DFT results

- monoclinic Ca<sub>2</sub>Ru<sub>3</sub>B<sub>5</sub> (C2): derived from VASP (r²SCAN) and from the RPA on formation and cohesion (on r²SCAN's orbitals) disagreement between the RPA's formation energy and the functional's 0.12 eV per atom
- AlB2-type YSi<sub>2</sub>: derived from our DFT code (r²SCAN) and from the RPA on formation and cohesion (on r²SCAN's orbitals) disagreement between the RPA's formation energy and the functional's 0.048 eV per atom
- hexagonal Au<sub>2</sub>Bi<sub>3</sub> (P6<sub>3</sub>/mmc): derived from our DFT code (r²SCAN) and from the RPA on formation and cohesion (on r²SCAN's orbitals) disagreement between the RPA's formation energy and the functional's 0.002 eV per atom
- rock-salt TiC: derived from VASP (r²SCAN) and from the RPA on formation and cohesion (on r²SCAN's orbitals) disagreement between the RPA's formation energy and the functional's 0.07 eV per atom